Simulation summary

DFT (r2SCAN) run on tetragonal Ce₂Ni₃CuSi₄ (space group P-4m2, No. 115) finished: Cu-site V_zz = -0.87 ×10²¹ V/m², EFG asymmetry parameter η at the Cu site = 0.08, magnitude of C_Q(Cu) = 4.61 MHz, highest-frequency Cu NQR line = 2.31 MHz
DFT (r2SCAN) run on orthorhombic Nb₃Rh₃Pt₂ (space group Pmmm, No. 47) finished: interband ε_2 at 3 eV = 22, interband ε_2 at 5 eV = 11
DFT (r2SCAN) run on Cu2(OH)3Cl (space group P21/c) finished: electron effective mass = 25.00 m₀
DFT (r2SCAN) run on monoclinic LaZn₃Ga₂ (space group C2/m, No. 12) finished: 5d-projected electron count per La site in the occupied bands = 2.4, occupied La 5d band centre relative to E_F = -2.31 eV, 4f-projected electron count per La site in the occupied bands = 0.2, occupied La 4f band centre relative to E_F = -1.51 eV, 3d-projected electron count per Zn site in the occupied bands = 10, occupied Zn 3d band centre relative to E_F = -7.71 eV
hybrid DFT (HSE06) run on Rb2Li2PuSe4 (space group C2/m) finished: calculated band gap = 1.41 eV
DFT (r2SCAN) run on triclinic NaZnHP₂O₇ (space group P-1, No. 2) finished: hole mass m_h at 10° off the b-axis = 2.1 m₀, hole effective mass at 16° from the c axis = 14 m₀, m_h* (5° from a*) = 36 m₀
DFT (r2SCAN) run on tetragonal Nb₂Co₂Ga (space group P4/mbm, No. 127) finished: 4d-projected electron count per Nb site in the occupied bands = 4.3, occupied Nb 4d band centre relative to E_F = -2.85 eV, 3d-projected electron count per Co site in the occupied bands = 7.8, occupied Co 3d band centre relative to E_F = -2.40 eV, 4s-projected electron count per Ga site in the occupied bands = 1.1, occupied Ga 4s band centre relative to E_F = -7.33 eV
hybrid DFT (HSE06) run on orthorhombic Na₂HgNiF₇ (space group Imma, No. 74) finished: calculated E_g (direct) = 3.34 eV, bandgap calculated with spin–orbit coupling (SOC) = 3.27 eV